Calculated properties

- (101) face of alpha-cristobalite SiO2 carrying 4.9 hydroxyls per square nanometre as single silanols, O atom (in C7H19HfN2O; bonded to C and Hf; accepting an H bond from O) of the adsorbed product of the step O-Hf(NEtMe)3* + MeOH → O-Hf(NEtMe)2(OMe)* + HNEtMe (earlier: Hf(NEtMe)4 binds at O-H and loses NEtMe as HNEtMe), surface coverage 0.61 nm⁻²: PBEsol ΔSCF on r2SCAN+rVV10 geometries (remark: its lab check passed, but had no case like this; the product may have lower forms) O 1s core-level binding energy (CLBE, from the surface's pre-adsorption vacuum level, aligned to one measured peak) 536.89 eV, O 1s core-level shift with respect to the substrate line -1.05 eV
- amorphous gallium zinc oxide with an atomic Ga:Zn ratio of 1:2, O atom (bonded to 4 Zn at 1.91 to 2.03 Å), melt-quench model no. 2, without defects: HSE06 on r2SCAN geometries (remark: such values missed their lab check; a learned potential made the glass) ¹⁷O NMR quadrupolar coupling parameter C_Q 1.30 MHz